Computed values

crystal & case & theory & remark & result \\
\hline
the aqueous cleavage of the Si-H bond of SiH2(OH)-H by HF2⁻ & 3 further explicit waters, etchant at 1 mol/L, associative path & ωB97M-V/SMD//B3LYP-D4 & this method missed its lab check; the change with temperature is unreliable & Gibbs energy of activation at 80 °C taken as the largest increase from the reactants or any preceding minimum 63.6 kJ mol⁻¹; decadic logarithm of the Eyring–Polanyi rate per bond in s⁻¹ at 80 °C with etchant at 1 mol dm⁻³ 3.5 \\
the aqueous oxidation of the Si-H bond of Si(SiH3)2(OH)-H (a cluster model of silicon) by H2O2 with HF & 3 further explicit waters, etchant at 1 mol/L, its parts already together, multistep oxidation & ωB97M-V/SMD//B3LYP-D4 & this method missed its lab check; the change with temperature is unreliable & Gibbs energy of activation at 80 °C taken as the largest increase from the reactants or any preceding minimum 125.6 kJ mol⁻¹; log10 of the Eyring rate constant per bond (s⁻¹) at 80 °C and 1 M preassociated etchant -5.7 \\
the aqueous cleavage of the Mo-O bond of MoO2(OH)-OMoO2OH (a cluster model of MoO3) by HF2⁻ & 2 further explicit waters, etchant at 1 mol/L, a path on which the metal first binds the new group & ωB97M-V/SMD//B3LYP-D4 & this method missed its lab check; the change with temperature is unreliable; the metal has fewer neighbors than in many solids, so may react far more easily than its film; the metal may hold too few waters; ωB97M-V's barriers on metals are below measured ones; forms with a further bridge, which can be much lower, were left out & Gibbs energy of activation at 80 °C taken as the largest increase from the reactants or any preceding minimum 28.5 kJ mol⁻¹; decadic logarithm of the Eyring–Polanyi rate per bond in s⁻¹ at 80 °C with etchant at 1 mol dm⁻³ 8.6 \\
edge-site Si(OH)-H Si-H oxidation on a ten-atom H-terminated silicon cage (Si(100) cluster model) by H2O2 with HF, aqueous & stepwise oxidation mechanism, with 3 additional explicit waters, etchant as a preformed complex at 1 M & ωB97M-V/SMD//B3LYP-D4 & this method missed its lab check; the change with temperature is unreliable & Gibbs energy of activation at 80 °C taken as the largest increase from the reactants or any preceding minimum 117.5 kJ mol⁻¹; log10 of the Eyring rate constant per bond (s⁻¹) at 80 °C and 1 M preassociated etchant -4.5 \\
H3O⁺-mediated In–P bond hydrolysis in In(OH)2(H2O)–PH2 (InP cluster model) in aqueous solution & etchant at 1 mol/L, no additional explicit waters, hydrolysis path & ωB97M-V/SMD//B3LYP-D4 & this method missed its lab check; the change with temperature is unreliable; the metal has fewer neighbors than in many solids, so may react far more easily than its film; the metal may hold too few waters; with so few waters the barrier may be far off; ωB97M-V's barriers on metals are below measured ones & Gibbs energy of activation at 80 °C taken as the largest increase from the reactants or any preceding minimum 118.8 kJ mol⁻¹; decadic logarithm of the Eyring–Polanyi rate per bond in s⁻¹ at 80 °C with etchant at 1 mol dm⁻³ -4.7; Gibbs energy of activation at 160 °C taken as the largest increase from the reactants or any preceding minimum 121.4 kJ mol⁻¹; decadic logarithm of the Eyring–Polanyi rate per bond in s⁻¹ at 160 °C with etchant at 1 mol dm⁻³ -1.7 \\
aqueous cleavage of the Si-H bond of Si-H on the dimer of a nine-atom cage cut from Si(100) and capped with H (a cluster model of silicon) by water (helped by NH3) & 3 additional explicit H₂O, etchant at 1 mol L⁻¹, associative reaction path & ωB97M-V/SMD//B3LYP-D4 & this method missed its lab check; the change with temperature is unreliable & Gibbs energy of activation at 80 °C taken as the largest increase from the reactants or any preceding minimum 119.6 kJ mol⁻¹; decadic logarithm of the Eyring–Polanyi rate per bond in s⁻¹ at 80 °C with etchant at 1 mol dm⁻³ -4.8 \\
aqueous reaction of the OH⁻ ion with B(OH)2-OSi(OH)3 (a model cluster for borosilicate glass) that breaks the B–O bond & 2 additional explicit H₂O, etchant at 1 mol L⁻¹, associative reaction path & ωB97M-V/SMD//B3LYP-D4 & this method missed its lab check; the change with temperature is unreliable & Gibbs energy of activation at 80 °C taken as the largest increase from the reactants or any preceding minimum 49.0 kJ mol⁻¹; decadic logarithm of the Eyring–Polanyi rate per bond in s⁻¹ at 80 °C with etchant at 1 mol dm⁻³ 5.6 \\
Si-Br scission by HF2⁻ (aq., SiH2(SiH3)-Br cluster for post-halogen-etch Si) & 3 additional explicit H₂O, etchant at 1 mol L⁻¹, associative reaction path & ωB97M-V/SMD//B3LYP-D4 & this method missed its lab check; the change with temperature is unreliable; rough, as its top isn't a saddle & Gibbs energy of activation at 80 °C taken as the largest increase from the reactants or any preceding minimum 34.4 kJ mol⁻¹; decadic logarithm of the Eyring–Polanyi rate per bond in s⁻¹ at 80 °C with etchant at 1 mol dm⁻³ 7.8 \\
HF2⁻/NH4⁺ attack on the Si–N bond of Si(OSiH3)(NH2)2–NHSiH3 (SiON cluster model) in water & 1 M pre-complexed etchant, +3 explicit H2O, associative route & ωB97M-V/SMD//B3LYP-D4 & this method missed its lab check; the change with temperature is unreliable; probably overstates the barrier, as another protonated group would leave first; another path, with a much lower barrier, may be taken instead; ωB97M-V's Si-N barriers are far below those from measured etch rates & Gibbs energy of activation at 80 °C taken as the largest increase from the reactants or any preceding minimum 52.8 kJ mol⁻¹; log10 of the Eyring rate constant per bond (s⁻¹) at 80 °C and 1 M preassociated etchant 5.1 \\
hydrolysis of the Ge-Ge bond in Ge(OH)2F-GeH3 (a cluster model of germanium) in aqueous solution & in neat water with 3 additional explicit waters, associative route & ωB97M-V/SMD//B3LYP-D4 & this method missed its lab check; the change with temperature is unreliable; ωB97M-V's barriers for Ge and SiGe are far above those from measured etch rates & Gibbs energy of activation at 80 °C taken as the largest increase from the reactants or any preceding minimum 173.0 kJ mol⁻¹; log₁₀(k_TST/s⁻¹) per bond (pure H₂O, 80 °C) -12.7; Gibbs energy of activation at 160 °C taken as the largest increase from the reactants or any preceding minimum 186.9 kJ mol⁻¹; log₁₀(k_TST/s⁻¹) per bond (pure H₂O, 160 °C) -9.6 \\
HF attack on a SiF3-NHCH3 cluster representing SiCN with Si–N bond rupture in aqueous medium & 3 additional explicit H₂O, etchant at 1 mol L⁻¹, associative reaction path & ωB97M-V/SMD//B3LYP-D4 & this method missed its lab check; the change with temperature is unreliable; ωB97M-V's Si-N barriers are far below those from measured etch rates & Gibbs energy of activation at 80 °C taken as the largest increase from the reactants or any preceding minimum 78.5 kJ mol⁻¹; decadic logarithm of the Eyring–Polanyi rate per bond in s⁻¹ at 80 °C with etchant at 1 mol dm⁻³ 1.3 \\
the aqueous cleavage of the Mo-O bond of MoO2(OH)-OMoO2OH (a cluster model of MoO3) by F⁻ & no further explicit waters, etchant at 1 mol/L, a path on which the metal first binds the new group & ωB97M-V/SMD//B3LYP-D4 & this method missed its lab check; the change with temperature is unreliable; the vibrations don't confirm a saddle; the metal has fewer neighbors than in many solids, so may react far more easily than its film; the metal may hold too few waters; with so few waters the barrier may be far off; ωB97M-V's barriers on metals are below measured ones; forms with a further bridge, which can be much lower, were left out & Gibbs energy of activation at 80 °C taken as the largest increase from the reactants or any preceding minimum 23.2 kJ mol⁻¹; decadic logarithm of the Eyring–Polanyi rate per bond in s⁻¹ at 80 °C with etchant at 1 mol dm⁻³ 9.4 \\
aqueous-phase reaction of HF2⁻ with Ge(GeH3)(OH)F-GeH3 (Ge cluster model) that breaks the Ge-Ge bond & 3 additional explicit H₂O, etchant at 1 mol L⁻¹, associative reaction path & ωB97M-V/SMD//B3LYP-D4 & this method missed its lab check; the change with temperature is unreliable; ωB97M-V's barriers for Ge and SiGe are far above those from measured etch rates & Gibbs energy of activation at 80 °C taken as the largest increase from the reactants or any preceding minimum 135.8 kJ mol⁻¹; decadic logarithm of the Eyring–Polanyi rate per bond in s⁻¹ at 80 °C with etchant at 1 mol dm⁻³ -7.2 \\
Ge-O bond breaking by F⁻(aq) in GeO2 modeled as a Ge(OGeH3)2(OH)-OGeH3 cluster & 3 additional explicit H₂O, etchant at 1 mol L⁻¹, associative reaction path & ωB97M-V/SMD//B3LYP-D4 & this method missed its lab check; the change with temperature is unreliable & Gibbs energy of activation at 80 °C taken as the largest increase from the reactants or any preceding minimum 84.5 kJ mol⁻¹; decadic logarithm of the Eyring–Polanyi rate per bond in s⁻¹ at 80 °C with etchant at 1 mol dm⁻³ 0.4 \\
HF-mediated Si-O bond rupture of Si(C(CH3)3)(OH)2-OSiH3 with H3O⁺ in aqueous solution, a cluster model of a low-dielectric-constant film or silane monolayer & 1 M pre-complexed etchant, +3 explicit H2O, associative route & ωB97M-V/SMD//B3LYP-D4 & this method missed its lab check; the change with temperature is unreliable & Gibbs energy of activation at 80 °C taken as the largest increase from the reactants or any preceding minimum 87.1 kJ mol⁻¹; log10 of the Eyring rate constant per bond (s⁻¹) at 80 °C and 1 M preassociated etchant 0.0 \\
reaction in which H2O2 in water oxidizes the indium–phosphorus bond of the InP model cluster In(OH)2(H2O)-PH2 & stepwise oxidation mechanism, 4 additional explicit waters, etchant concentration 1 mol/L & ωB97M-V/SMD//B3LYP-D4 & this method missed its lab check; the change with temperature is unreliable; B3LYP-D4 and ωB97M-V disagree, so the saddle may be misplaced; probably too high, as this functional overestimates saddles with a long O-O bond; the metal has fewer neighbors than in many solids, so may react far more easily than its film; the metal may hold too few waters; ωB97M-V's barriers on metals are below measured ones & Gibbs energy of activation at 80 °C taken as the largest increase from the reactants or any preceding minimum 117.2 kJ mol⁻¹; decadic logarithm of the Eyring–Polanyi rate per bond in s⁻¹ at 80 °C with etchant at 1 mol dm⁻³ -4.5 \\